Calculated properties

Calculations on CsAuZnTe2 (space group Cmme) with DFT-PBEsol yield a calculated energy gap of 1.2 eV.
With DFT-r2SCAN, we obtain for YbHgSn (space group P63mc) (ε_biax = +2% in the (0001) plane) a calculated energy gap of 0.0 eV.